First-principles data

| crystal | symmetry | theory | result |
|---|---|---|---|
| BeZnSe2 | P3m1 | PBEsol | static εr 8.8 |
| Zn3SeTe2 | P-3m1 | LDA | calculated bandgap 0.00 eV |